Ba2Cu3RhF12 (R-3m, no. 166)
functional: r²SCAN+U
spin polarisation of current: -100 %

Sr2CoO4 (Pmmn)
functional: r²SCAN+U
spin polarisation of current: 100 %

Cs2AgU3S8 (Cm, no. 8)
functional: r²SCAN+rVV10
spin polarisation of current: 100 %

AmOI (P4/nmm, no. 129)
functional: r²SCAN+rVV10
spin polarisation of current: 100 %

RbNp2Cl8 (P-1, no. 2)
functional: r²SCAN+U
spin polarisation of current: 100 %

K5Pu3O12 (P-62m)
functional: r²SCAN+U
spin polarisation of current: 100 %

VO2Te (C2/m, no. 12)
functional: r²SCAN+U+rVV10
spin polarisation of current: 1 %

C2H12FeN10O6 (P-1)
functional: r²SCAN+rVV10
spin polarisation of current: -100 %

Ta4MoSe9S (R3m, no. 160)
functional: r²SCAN+rVV10
spin polarisation of current: 2 %

Sr3AcMn2O8 (Amm2, no. 38)
functional: r²SCAN+U
spin polarisation of current: 100 %

CsTl2NpBr8 (P2/m)
functional: r²SCAN+U
spin polarisation of current: 62 %

RbIr(PO4)2 (R-3)
functional: DFT-r2SCAN
spin polarisation of current: -100 %

C40H24F4N2O8Ru2 (P-1, no. 2)
functional: r²SCAN+rVV10
spin polarisation of current: -100 %

Fr4CuSb2Cl12 (C2/m, no. 12)
functional: r²SCAN+rVV10
spin polarisation of current: -7 %

KEu2Cl6 (P-31m, no. 162)
functional: r²SCAN+rVV10
spin polarisation of current: 100 %

Mg14CoCrO16 (P4/mmm, no. 123)
functional: r²SCAN+U
spin polarisation of current: 57 %